Calculated properties

Na3ReO5 in P3121 by DFT (r2SCAN) => modulus of rigidity 24 GPa, E 61 GPa
Be₂Pt₃La in Imm2, orthorhombic by DFT (r2SCAN) => modulus of rigidity 35 GPa, E 96 GPa
GaBeSiN₃ in Cc, monoclinic by DFT (r2SCAN) => modulus of rigidity 155 GPa, E 377 GPa
Y₂NaS₃ in P3̄m1, trigonal by DFT-PBEsol => modulus of rigidity 38 GPa, E 94 GPa
HfW4Te8 in F-43m by r2SCAN+rVV10 => modulus of rigidity 30 GPa, E 79 GPa
ZnTl₃Cl₅ in I4/mcm, tetragonal by r2SCAN+rVV10 => modulus of rigidity 11 GPa, E 29 GPa
TaCoSr₂O₆ in Fm3̄m, cubic by DFT (r2SCAN) => modulus of rigidity 120 GPa, E 298 GPa
GaSc₈YS₁₀ in P1̄, triclinic by DFT (r2SCAN) => modulus of rigidity 53 GPa, E 128 GPa
Al₂Ga₂Cu₃ in P4/mmm, tetragonal by DFT (r2SCAN) => modulus of rigidity 26 GPa, E 72 GPa
Hg₂K₄PoSe in I4₁/amd, tetragonal by r2SCAN+rVV10 => modulus of rigidity 12 GPa, E 30 GPa
Mo₃CaS₄ in P1̄, triclinic by r2SCAN+rVV10 => modulus of rigidity 45 GPa, E 114 GPa
H₉O₄₉PbFe₅S₁₂ in P1, triclinic by r2SCAN+U+rVV10 => modulus of rigidity 22 GPa, E 52 GPa
ThSc₂CsTe₂ in P4/mmm, tetragonal by DFT (r2SCAN) => modulus of rigidity 28 GPa, E 68 GPa
LiRe3N6 in P63/mcm by DFT (r2SCAN) => modulus of rigidity 63 GPa, E 160 GPa
Ta₂₁Se₄S₃ in C2/m, monoclinic by DFT (r2SCAN) => modulus of rigidity 63 GPa, E 161 GPa
Th5Be4Ga2Ge2Si3 in P3m1 by DFT (r2SCAN) => modulus of rigidity 73 GPa, E 178 GPa
ordered In₀.₅Ga₀.₅Te in Pbca, orthorhombic by DFT (r2SCAN) => modulus of rigidity 10 GPa, E 26 GPa
BaGeC in Immm, orthorhombic by DFT (r2SCAN) => modulus of rigidity 33 GPa, E 81 GPa
AlGaCu in R3̄m, rhombohedral by DFT (r2SCAN) => modulus of rigidity 45.9 GPa, E 120 GPa
OsLa₂NaO₆ in P2₁/c, monoclinic by DFT (r2SCAN) => modulus of rigidity 55 GPa, E 141 GPa
In₂Te₂S in Imm2, orthorhombic by r2SCAN+rVV10 => modulus of rigidity 14 GPa, E 36 GPa
Bi₃SnIn₁₀Ni₁₂ in R3m, rhombohedral by DFT (r2SCAN) => modulus of rigidity 27 GPa, E 71 GPa
SrSn2N2 in R-3m by r2SCAN+rVV10 => modulus of rigidity 26 GPa, E 65 GPa
TiCu₂Cs₂GeO₆ in P2₁/m, monoclinic by r2SCAN+rVV10 => modulus of rigidity 13 GPa, E 35 GPa
Ba4Nb9O16 in I4/mmm by DFT (r2SCAN) => modulus of rigidity 100 GPa, E 252 GPa
Sn₂HfMg₂Se₈ in P4₃, tetragonal by r2SCAN+rVV10 => modulus of rigidity 17 GPa, E 46 GPa
ordered Hg₀.₈Cd₀.₂Te in Ima2, orthorhombic by r2SCAN+rVV10 => modulus of rigidity 8 GPa, E 21 GPa [experimental value: Hg0.8Cd0.2Te (alloy, F-43m): Young's modulus = 48.1 GPa (single crystal, (111) face, Bridgman-grown)]
AlBaLiAs₂ in Fddd, orthorhombic by DFT (r2SCAN) => modulus of rigidity 26 GPa, E 64 GPa
Al₃W₄Ta₅Ti₄ in Fm3̄m, cubic by DFT-PBEsol => modulus of rigidity 69 GPa, E 185 GPa
W₃TaTi₅ in P31m, trigonal by DFT (r2SCAN) => modulus of rigidity 66 GPa, E 177 GPa
V3Cu4 in Fmmm by DFT-PBEsol => modulus of rigidity 56 GPa, E 152 GPa
Ti₁₀O₁₉ in C2/m, monoclinic by DFT (r2SCAN) => modulus of rigidity 60 GPa, E 155 GPa